Within rev-vdW-DF2, PdSeS in P2_1/c, no. 14 is found to have a net magnetic moment of 0.00 μB/atom.
Within r2SCAN meta-GGA, ZrNb in P4/mmm, no. 123 is found to have a net magnetic moment of 0.00 μB/atom.
TaMoSe2S2 in P-6m2, no. 187 was studied in rev-vdW-DF2, where its net magnetic moment equals 0.00 μB/atom.
Li2AgB in P3m1, no. 156 was studied in r2SCAN meta-GGA, where its net magnetic moment equals 0.00 μB/atom.
Rb2Zr5Se6S2 in P-3m1, no. 164 was studied in r2SCAN meta-GGA, where its net magnetic moment equals 0.00 μB/atom.
LiBaBiTe in P4/nmm, no. 129 was studied in r2SCAN+rVV10, where its net magnetic moment equals 0.00 μB/atom.
CaMgAg4 in Cmmm, no. 65 was studied in r2SCAN meta-GGA, where its net magnetic moment equals 0.00 μB/atom.
Within r2SCAN+rVV10, BaScHO2 in P4/mmm, no. 123 is found to have a net magnetic moment of 0.00 μB/atom.
LiLaSnAs in P4/nmm was studied in r2SCAN meta-GGA, where its net magnetic moment equals 0.00 μB/atom.
Within HSE06 hybrid DFT, epsilon-GaSe is found to have a net magnetic moment of 0.00 μB/atom.
half-Heusler MgCuSn was studied in r2SCAN meta-GGA, where its net magnetic moment equals 0.00 μB/atom.
Within r2SCAN+rVV10, NaPaXe2Br6 in Fm-3m, no. 225 is found to have a net magnetic moment of 0.00 μB/atom.
ordered NaBeAs0.5P0.5 in P4mm, no. 99 was studied in r2SCAN meta-GGA, where its net magnetic moment equals 0.00 μB/atom.
RbPd2Bi2 in I4/mmm was studied in r2SCAN+rVV10, where its net magnetic moment equals 0.00 μB/atom.
SrMg2As2 in P-3m1, no. 164 was studied in HSE06 hybrid DFT, where its net magnetic moment equals 0.00 μB/atom.
NbAu2 in Immm, no. 71 was studied in r2SCAN meta-GGA, where its net magnetic moment equals 0.00 μB/atom.
LiSr4B3N6 in Im-3m, no. 229 was studied in r2SCAN meta-GGA, where its net magnetic moment equals 0.00 μB/atom.
Within r2SCAN+rVV10, LiCuO2 in P4_12_12, no. 92 is found to have a net magnetic moment of 0.00 μB/atom.
Within r2SCAN+rVV10, NaInTe2 in I-42d, no. 122 is found to have a net magnetic moment of 0.00 μB/atom.
CdIn2I8 in P-3, no. 147 was studied in rev-vdW-DF2, where its net magnetic moment equals 0.00 μB/atom.
Within r2SCAN+rVV10, PtRhSI5 in P-1, no. 2 is found to have a net magnetic moment of 0.00 μB/atom.
Within r2SCAN meta-GGA, RuOsB2 in P-6m2 is found to have a net magnetic moment of 0.00 μB/atom.
Cd(NH3)2Br2 in C2/m was studied in r2SCAN+D4, where its net magnetic moment equals 0.00 μB/atom.
PbICl in C2/m, no. 12 was studied in r2SCAN+rVV10, where its net magnetic moment equals 0.00 μB/atom.